Calculated properties

formula & symmetry & system & method & onset of strong absorption (10 per μm) [eV] & reflectance at 589 nm [%] & refractive index at 589 nm & extinction coefficient at 589 nm & refractive index at 193 nm & extinction coefficient at 193 nm \\
\hline
monoclinic Cu2LuTe4Y & P2/m & - & HSE06 & 2.099 & 37.76 & 4.129 & 0.481 & 2.103 & 1.930 \\
triclinic F2O3Te2 & P-1 & +1.2% uniaxial strain parallel to [100] & r2SCAN+D3(BJ) & 4.173 & 13.24 & 2.144 & 0.000 & 2.096 & 0.993 \\